DFT results

We ran rev-vdW-DF2 on the band of the bend of OH bonded to Si (the highest in wavenumber of 4 such; one mode per cell) at the reacting site before the step O-H* + HfCl4 → O-HfCl3* + HCl on amorphous SiO2 with 4.1 OH/nm² (simulation cell of 1.5 nm²) (remark: such values missed their lab check in r2SCAN+rVV10; one small patch, and a learned potential made the glass) and found that its vibrational frequency in the harmonic approximation is 1076 1/cm. We ran RPBE at r2SCAN's lattice on the N–vacancy pair (Vac_Si–N_Si) in diamond cubic elemental silicon (space group Fd-3m, cubic) (charge +1, C3v symmetry, local vibrational mode: the only one, 2-fold degenerate) and found that its vibrational wavenumber in the harmonic approximation using a cell with 64 sites and a single k point is 655 1/cm.